Computed values

Q: What does r²SCAN+rVV10 give for Cd4Al6O13 [I-43m, no. 217]?
A: The net magnetic moment μ is 0.0 μB per atom.

Task: estimate the r²SCAN result for YBiO4 [P4/nbm, no. 125].
Answer: crystallographic density D_x 7.64 g/cm^3 and atomization energy per atom 5.17 eV atom⁻¹

Q: What does r²SCAN give for Ce3Ga(110) surface [Pm-3m, no. 221]?
A: The workfunction is 3.0 eV.

Q: What does r²SCAN give for MgZn4Se5 [I-4]?
A: The formation energy per atom is -1.0 eV atom⁻¹.

Task: estimate the r²SCAN result for Pd6Cd2B [Fm-3m, no. 225].
Answer: G 47 GPa and Young modulus 129 GPa

When Bi2Te3 (R-3m) is measured, the formation enthalpy is -78.24 kJ/mol (298 K).
Q: What does r²SCAN+rVV10 give for Bi2Te3 [Pnma]?
A: The formation energy per atom is -0.2 eV atom⁻¹.

In the lab, Cu2ZnSiTe4 (I-42m) shows a band gap of 1.47 eV (stannite, 300 K, direct).
Q: What does HSE06+D3 give for Cu2ZnSiTe4 [I-42m, no. 121]?
A: The computed E_gap is 1.2 eV.

Q: What does r²SCAN give for ZrTaC2 [R-3m, no. 166]?
A: The crystallographic density D_x is 10.26 g/cm^3, the E_compound − E_competing phases is -19 meV per atom, the atomization energy per atom is 8.09 eV atom⁻¹ and the electronic DOS g(E_F) is 0.27 per eV per atom.

Task: estimate the r²SCAN+U, with HSE06's ε∞ result for Ca3Fe2Zr2SiO12 [I4_1/acd, no. 142].
Answer: maximum phonon frequency ω_max at Γ (with NAC) 950 1/cm

Q: What does Boltzmann equation in r²SCAN+U give for MgNiSi2O6 [C2/c]?
A: The wave-like tunneling fraction of the lattice thermal conductivity at 300 K from the Boltzmann transport equation with r2SCAN+U is 4.00 % and the mean phonon Γ/ω at 300 K (r2SCAN+U BTE) is 1.00 %.

Task: estimate the r²SCAN result for AgAl3As2Se2 [P-4m2].
Answer: net magnetic moment μ 0.0 μB per atom

Task: estimate the HSE06 result for xenotime-type lutetium arsenate.
Answer: computed direct band gap 6.03 eV, crystallographic density D_x 6.86 g/cm^3 and E_compound − E_competing phases -185 meV per atom

Q: What does r²SCAN give for K3DyV2O8 [P-3m1, no. 164] (remark: 4f levels left out)?
A: The computed E_gap is 3.8 eV.

Q: What does r²SCAN+rVV10 give for Bi2MgTe4 [R-3m]?
A: The B_0 is 32 GPa.

Task: estimate the r²SCAN+DMFT at 600 K with a fixed double counting, paramagnetic, with an assumed rate for phonons result for Co3Pt5 [Cmmm].
Answer: DMFT resistivity at 600 K 33 micro-ohm cm

Task: estimate the Boltzmann equation in r²SCAN, with Sr's mass set to 20 result for strontium polonide (SrPo) [Fm-3m, no. 225] (temperature: 300, mass of: Sr, mass: 20.0).
Answer: κ_l,avg (300 K, BTE, r2SCAN, mass of one element modified) 8.24 W m⁻¹ K⁻¹, largest eigenvalue of κ_lat (r2SCAN, phonon BTE, T = 300 K, one element's mass altered) 8.24 W m⁻¹ K⁻¹, lattice thermal conductivity along the least conductive direction at 300 K (BTE, r2SCAN, one element's atomic mass modified) 8.24 W m⁻¹ K⁻¹, κ_L,max/κ_L,min at 300 K (r²SCAN, BTE, mass of one element modified) 1.00, κ_lat (avg., isotopically pure, 300 K, r2SCAN-BTE, mass of one element modified) 8.25 W m⁻¹ K⁻¹ and r²SCAN BTE mode-averaged phonon linewidth normalized by frequency at 300 K with mass substitution on one element 3.54 %

Q: What does r²SCAN+U give for Mg6HgMnO8 [P4/mmm, no. 123]?
A: The G is 88 GPa and the Young modulus is 222 GPa.

Task: estimate the r²SCAN result for disilicon dinitride oxide (Si2ON2) [Cmc2_1, no. 36].
Answer: optical dielectric constant 3.19, min. optical phonon freq. (Γ point) 185 1/cm, maximum phonon frequency ω_max at Γ (with NAC) 1228 1/cm and average frequency of the IR-active modes 596 1/cm

Task: estimate the GW (G₀W₀@r²SCAN) result for Dy2(CN2)3 [C2/m, no. 12] (start: r²SCAN) (remark: 4f levels left out).
Answer: computed E_gap 4.4 eV

Task: estimate the r²SCAN result for Ti3InO [Cmcm, no. 63].
Answer: formation energy per atom -1.3 eV atom⁻¹

Task: estimate the r²SCANh result for inverse spinel zinc orthostannate [Imma, no. 74].
Answer: formation energy per atom -1.7 eV atom⁻¹

Task: estimate the r²SCAN result for ScZr4N [C2/c, no. 15].
Answer: mean atomic volume 20 Å^3/atom

Q: What does r²SCAN give for chalcopyrite copper aluminium diselenide (temperature: 300, grain: 1)?
A: The κ_L along c at 300 K (r2SCAN-BTE) is 6.13 W m⁻¹ K⁻¹.

Q: What does r²SCAN give for Fe7Rh(411) surface [Im-3m, no. 229]?
A: The surface energy σ is 2.6 J/m^2.